TaBr5 adsorbed on Al-terminated Al3Ta(110) precovered with 3.6 CH3CH(CH2)CH3 per nm², 1.4 nm² cell | rev-vdW-DF2 | longest Ta-Br bond length within the adsorbate 2.50 Å